First-principles data

When the gas-phase dissociation RhCp(CO)(PF3)⁺ → RhCp(CO)⁺ + PF3 is calculated with ωB97M-V//ωB97X-D3(BJ) (remark: not checked against measurements), the fragmentation energy at 0 K is 1.67 eV.

We ran ωB97M-V//ωB97X-D3(BJ) on the gas-phase dissociation Hf(OMe)4(CO)⁻ → Hf(OMe)3(CO) + OCH3⁻ (remark: not checked against measurements) and found that its fragmentation energy at 0 K is 3.38 eV.

When the unimolecular decomposition TeBr4⁻ → Br⁻ + TeBr3 in vacuum is calculated with ωB97M-V//ωB97X-D3(BJ) (remark: not checked against measurements), the fragmentation energy at 0 K is 1.97 eV.

We ran ωB97M-V//ωB97X-D3(BJ) on the unimolecular decomposition CdF2⁻ → F⁻ + CdF in vacuum (remark: not checked against measurements) and found that its fragmentation energy at 0 K is 2.48 eV.